formula; space group; system; functional; remark; result
FeCo2Pt; P4mm; (110) surface, 3.7 Å film; r2SCAN; -; vacuum work function 4.79 eV
ordered YAs₀.₅Sb₀.₅; P6₃/mmc, hexagonal; (112̄0) slab, thickness t = 4.2 Å; HSEsol; doubtful: this k-mesh is coarse for a metal; ionisation energy 5.40 eV